compound  case  functional  calculated band gap of the thin slab before the reaction step, including surface states [eV]  calculated thin-slab band gap including surface states with the products adsorbed [eV]
NH2/NH-terminated β-Si3N4(10-10) (4.5 NH2/nm², 4.5 NH/nm²)  etch step (*N)3Si(OH) + H2O(g) → (*N)2Si(OH)2 + *NH (H2O breaking the Si-N back bond, with a neighbouring group of the surface as the proton's relay), computational cell spanning 1.32 nm² in the surface plane  r2SCAN+rVV10  4.22  4.31